{"formula": "kagome SnFe", "case": "elements: metals", "xc": "r²SCAN", "formation energy E_f of the most favorable swap defect between two different elements [eV]": 2.03}